First-principles data

Compound & Case & Method & Remark & Result \\
\hline
thermal ALD of Al3Ta on Al-terminated Al3Ta(110) from Ta(N(CH3)2)5, then AlH3(N(CH3)3) & doses: 10 Pa for 2 s then 100 Pa for 10 s, with 5 s purges & a mean-field microkinetic model on optB88-vdW//rev-vdW-DF2 (worse than guessing on published processes) & this model missed its lab check; the model has no sink for the precursor's carbon, so any that stays limits growth; saturation is unsure, as dense layers rebuild the surface; the cycles deposit an excess of the co-reactant's metal, off the film's composition; the co-reactant alone keeps depositing its own metal & net Al growth per cycle (400 °C) 300000 atoms/nm²; net Ta growth per cycle (400 °C) 0.20 atoms/nm² \\
thermal ALD of TiAl on Al-terminated γ-TiAl(110) from TiCpCl3, then Al(N(CH3)2)3, then H2 & doses: 10 Pa for 2 s then 100 Pa for 10 s then 100 Pa for 10 s, with 5 s purges & a mean-field microkinetic model on r²SCAN+rVV10//rev-vdW-DF2 (worse than guessing on published processes) & this model missed its lab check; the model has no sink for the precursor's carbon, so any that stays limits growth; saturation is unsure, as dense layers rebuild the surface; the slab's lower magnetic state isn't used; no growth of TiAl, with solid TiC favoured; that may be false, as this functional puts deposition too far uphill; not yet steady & net Al growth per cycle (300 °C) -0.011 atoms/nm²; net Ti growth per cycle (300 °C) 0.00 atoms/nm² \\